Computed values

HSE06 predicts that a neutral ruthenium-on-nickel antisite (RuNi) (12-fold site) in La6RuNi4Al3Sn (P-6m2, #187) (30-atom cell) (remark: doubtful: the average over energy may be far from the value at the Fermi level itself, and can even change the other way) has a density of states within about 0.4 eV of the Fermi level of 0.641 states/eV per atom.